Task: estimate the result of a mean-field microkinetic model on optB88-vdW//rev-vdW-DF2 (worse than guessing on published processes) for thermal ALD of NiSi on Ni/Si-terminated NiSi(010) (axes b < a < c) from Ni(dmap)2, then Si2Cl6, then H2 (doses: 10 Pa for 2 s then 100 Pa for 10 s then 100 Pa for 10 s, with 5 s purges, dmap: 1-dimethylamino-2-propoxide) (remark: this model missed its lab check; growth from the precursor alone may be false; the precursor already loosens a ligand as it lands; the model has no sink for the precursor's carbon, so any that stays limits growth; saturation is unsure, as dense layers rebuild the surface; unlimited, CVD-like growth from an endless supply of gas, off the film's composition, with solid SiO2 favoured; not yet steady).
Answer: net number of Ni atoms deposited per unit area per cycle at 300 °C 2.5 atoms/nm² and net number of Si atoms deposited per unit area per cycle at 300 °C 0.023 atoms/nm²